Within TASK, the hydrogen-decorated oxygen vacancy close to the a-Al₂O₃/bixbyite-In₂O₃(001) interface (1.9 Å into the amorphous Al2O3 from interface 1) (remark: one site in one model; one charge is only metastable; the passivant doesn't stay bonded at the defect; includes a wider rearrangement of the stack; its depth differs with its charge; the same calculation in HSE06 missed its lab check) is found to have a +3/+1 ionization level above the VBM of bixbyite In₂O₃ of 2.90 eV.